DFT results

Within PBE0-D3(BJ)/SMD//B3LYP-D4, Si–Si bond cleavage in Si(SiH$_{3}$)$_{2}$F-SiH$_{3}$ (a cluster model of silicon) via acid hydrolysis with aqueous H$_{3}$O⁺ (with 3 extra explicit water molecules and 1 M etchant, via an associative route) (remark: this method missed its lab check; the change with temperature is unreliable; probably too high, as the hydronium must stay beside the bond) is found to have a log10 of the Eyring rate per bond in s⁻¹ (80 °C, 1 mol/L of etchant) of -13.1 and a log10 of the Eyring rate per bond in s⁻¹ (160 °C, 1 mol/L of etchant) of -10.3.
Within r2SCAN+rVV10, V_O near the SiO$_{2}$/Si(001) interface, model 3 (0.1 Å into the amorphous SiO2 from interface 1, total charge 0, reaction: Si-Si + NH3 → Si-NH2 + H-Si) (remark: one path at one site in one model; the bonds that change differ from those named; not checked against measurements) is found to have an energy of the initial state relative to the neutral site alone and NH3 in the gas of 0.08 eV, an energy of the transition state relative to the neutral site alone and NH3 in the gas of 1.71 eV and an energy of the final state relative to the neutral site alone and NH3 in the gas of -0.28 eV.